| Compound | Symmetry | Method | Electrons per atom (filled shells, Cs 5p) | Band centre from the valence band top (filled shells, Cs 5p) [eV] | Electrons per atom (filled shells, Os 5d) | Band centre from the valence band top (filled shells, Os 5d) [eV] | Electrons per atom (filled shells, O 2p) | Band centre from the valence band top (filled shells, O 2p) [eV] |
|---|---|---|---|---|---|---|---|---|
| monoclinic CsLiOs2O8 | C2/m | DFT (r2SCAN) | 6.0 | -8.11 | 4.8 | -7.22 | 4.7 | -4.78 |